* monoclinic K2Sn5Cl12 (space group C2/m): r²SCAN+rVV10 K 3p PDOS per atom integrated over occupied states 6.0, VBM-referenced center of mass of the occupied K 3p partial DOS -12.75 eV, Sn 5s PDOS per atom integrated over occupied states 1.9, VBM-referenced center of mass of the occupied Sn 5s partial DOS -5.28 eV, Sn 5p PDOS per atom integrated over occupied states 1.4, Cl 3p PDOS per atom integrated over occupied states 5.5
* tetragonal AcSbOSe2 (space group P4/nmm): r²SCAN+rVV10 Ac 6d PDOS per atom integrated over occupied states 1.2, VBM-referenced center of mass of the occupied Ac 6d partial DOS -2.92 eV, Ac 5f PDOS per atom integrated over occupied states 0.4, VBM-referenced center of mass of the occupied Ac 5f partial DOS -2.28 eV, Sb 5s PDOS per atom integrated over occupied states 1.9, VBM-referenced center of mass of the occupied Sb 5s partial DOS -8.84 eV
* hexagonal Pa3Ru2RhGa3 (space group P-62m): DFT-r2SCAN Rh 4d PDOS per atom integrated over occupied states 8.2, centroid of the occupied Rh 4d PDOS (EF = 0) -2.86 eV, Ga 4s PDOS per atom integrated over occupied states 1.0, centroid of the occupied Ga 4s PDOS (EF = 0) -6.61 eV, Ga 4p PDOS per atom integrated over occupied states 1.9, centroid of the occupied Ga 4p PDOS (EF = 0) -2.72 eV
* orthorhombic Cr2N (dichromium nitride) (space group Pbcn): DFT-r2SCAN Cr 3d PDOS per atom integrated over occupied states 4.8, centroid of the occupied Cr 3d PDOS (EF = 0) -2.59 eV, N 2p PDOS per atom integrated over occupied states 4.2, centroid of the occupied N 2p PDOS (EF = 0) -6.25 eV